We ran DFT-LDA on LiNbF6 (Fm-3m) and found that its shear modulus (VRH average) is 24.42 GPa, its VRH-averaged elastic modulus E is 62.41 GPa, its elastic tensor component C11 is 106.7 GPa, its elastic tensor component C12 is 16.97 GPa and its elastic tensor component C44 is 15.84 GPa.